DFT results

crystal  space group  case  method  volume [Å³/atom]
TiZrN2  Cmmm  ε_biax = -0.5% in the (010) plane  DFT (PBEsol)  11